Compound  Space group  System  Theory  Remark  Substitutional energy [eV]
AlAs$_{4}$In$_{5}$P$_{2}$  Pmm2  Si substitutional on In (site 2 of 3), 1 of 10 replaced  DFT-PBEsol  doubtful  0.87